{"compound": "TaSe2", "space_group": "R-3m, rhombohedral", "method": "rev-vdW-DF2", "net magnetic moment [μB per atom]": 0.0}
{"compound": "GaBF4", "space_group": "I-42m, tetragonal", "method": "r2SCAN", "net magnetic moment [μB per atom]": 0.0}
{"compound": "CsNiCuP2", "space_group": "P4/nmm, tetragonal", "method": "r2SCAN", "net magnetic moment [μB per atom]": 0.0}
{"compound": "Ba3SiTe4Br2", "space_group": "Cmc21, orthorhombic", "method": "r2SCAN", "net magnetic moment [μB per atom]": 0.0}